DFT results

crystal & space group & case & method & remark & result \\
\hline
BAs (F-43m) with Te on 6.25% of the As sites (2.3×10²¹ cm⁻³) & - & periodic array of neutral dopants, at the undoped r2SCAN lattice, no spin-orbit coupling & HSE06 on r2SCAN geometries & this method missed its lab check & Fermi level above the valence band edge 2.163 eV; optical effective mass of the electrons 0.389 m_e; unscreened plasma energy 2.84 eV \\
single Ar atom inserted into amorphous Ti35Si22N43 & - & avg. over cells, w/o ZPE & PBEsol on rescaled r2SCAN geometries & not checked against measurements; leaves out a cell with no converged saddle; for H in metallic glasses such barriers are mostly above the measured ones; a learned potential made the glass & activation energy of permeation (per atom, from Ar gas) 6.87 eV \\
clean (001) face of TiSi2 in the C54 structure & - & Zr atom (bonded to 4 N, and to Si of the surface) of intact adsorbed Zr(NMe2)4, surface concentration Γ = 0.64 nm⁻² & r2SCAN+rVV10 & the thin slab distorts; the surface is metastable, as it has a lower form; a bond of the surface opens & shortest bond length Zr-N 2.11 Å; longest bond length Zr-N 2.28 Å; bond length Zr-Si (to the surface) 2.69 Å; height above the adsorbate-free surface's top heavy atom 2.4 Å \\
(101) surface of α-cristobalite SiO2 with a single-silanol density of 4.9 nm⁻² & - & N atom (in C5H12CuNO; bonded to 3 C and Cu) of the adsorbed product of the step O-H* + Cu(dmap)2 → O-Cu(dmap)* + Hdmap (dmap = 1-dimethylamino-2-propoxo), surface concentration Γ = 0.61 nm⁻² & r2SCAN+rVV10 & the product may have lower forms & shortest bond length N-C 1.47 Å; longest bond length N-C 1.48 Å; bond length N-Cu 2.04 Å; height above the adsorbate-free surface's top heavy atom 1.8 Å \\
hexagonal Be & P6_3/mmc, No. 194 & pure shear stress on the (0001) plane in the [2-1-10] direction & DFT (r2SCAN) & - & volume change (at 1.4% shear strain) 0.0 %; volume change (at 3.5% shear strain) 0.1 %; volume change (at 7% shear strain) 0.2 %; volume change (at 10.5% shear strain) 0.3 %; volume change (at 14% shear strain) 0.5 %; volume change (at 15.8% shear strain) 0.6 % \\
Lu-substituted InGaZnO4 (R3m, 11.1% of the Zn sublattice, 1.4×10²¹ cm⁻³) & - & crystalline, separate Ga and Zn layers, periodic dopants (q = 0), undoped r2SCAN cell, w/o SOC & LAK on r2SCAN geometries & the same calculation in HSE06 missed its lab check & rise of the absorption edge (undoped host with as many electrons in rigid bands) 1.323 eV; optical effective mass (undoped host with as many electrons in rigid bands) 0.466 m_e; unscreened plasma energy (undoped host with as many electrons in rigid bands) 2.01 eV \\
m-HfO2 & - & barium-for-hafnium substitution neighboring a tantalum-for-hafnium substitution, spin-1/2 center with charge 0 and roughly C1 symmetry & r2SCAN on HSE06 geometries & this charge is never the stable one & net spin on all the Ba atoms 0.02 electrons; net spin on all the Hf atoms -0.03 electrons; net spin on all the O atoms 1.00 electrons; net spin on all the Ta atoms 0.00 electrons \\
In-Ga-Zn oxide (amorphous, 4:2:3 metal atomic ratio) & - & O atom (bonded to 1 In, 1 Ga and 2 Zn; 3.97 Å from the defect) at interstitial H (charge +1; as a hydroxyl; nearest metals In at 2.6 Å, In at 2.7 Å, In at 2.8 Å, In at 2.9 Å and Ga at 3.1 Å) & DFT (r2SCAN) & not checked against measurements; a learned potential made the glass; without the cell's charged background, about 0.2 eV higher per unit of positive charge; with the core hole its sign may differ & initial-state O 1s binding-energy shift (relative to its element's mean in the defect-free film) 0.51 eV; initial-state O 1s binding-energy shift (relative to the same atom without the defect) 0.04 eV \\
the second intermediate in the aqueous cleavage of the Hf-O bond of HfF3-OHf(OH)3 (a cluster model of HfO2) by H3PO4 & - & 3 further explicit waters, etchant at 1 mol/L, a path on which the metal first binds the new group; at this point: with the bond whole and a new group other than water on the metal & B3LYP-D4/C-PCM & - & Hf-O distance (bond to the leaving group) 2.171 Å \\
tetragonal TiAl & P4/mmm, No. 123 & L1₀, constrained uniaxial strain normal to (001), lateral strains zero & DFT (r2SCAN) & run without spin, though a magnetic state lies lower at the highest stress & stiffness of the softest long-wavelength acoustic wave (at 3% tensile strain) 36.0 GPa \\
zircon-type ZrSiO4 & - & lanthanum-for-zirconium substitution neighboring an interstitial hydrogen atom, charge +1, spin 1/2, about C1 symmetry, nucleus: Zr with 8 O at 2.06 to 2.30 Å, 2.22 Å from the atom with the most spin & DD-PBE0 on HSE06 geometries & this charge is never the stable one & quadrupole coupling eQVzz/h of ⁹¹Zr -23.1 MHz; net spin on the atom (in its Voronoi cell) -0.014 electrons \\
Si0.5Ge0.5(100)-(2×1), with one H on each dimer atom & - & etch step (*Ge)(*Si)(*SiH)Ge(OH) + H2O(g) → (*Ge)(*Si)Ge(OH)2 + *SiH2 (H2O breaking the Ge-Si dimer bond), at the Ge that starts bonded to O at 1.81, Si at 2.40, Si at 2.48 and Ge at 2.45 Å, whose 2.48 Å bond breaks, 1.22 nm² cell & HSE06-D3(BJ)//r2SCAN+rVV10 & its k-points omit Γ, so the gap may be too wide; one random arrangement of the alloy & computed gap of the thin slab with its surface states (before the step) 2.04 eV; highest occupied level of the slab (before the step, relative to vacuum) -5.27 eV; lowest unoccupied level of the slab (before the step, relative to vacuum) -3.23 eV; computed gap of the thin slab with its surface states (at the transition state) 2.05 eV; computed gap of the thin slab with its surface states (with the products adsorbed) 2.12 eV \\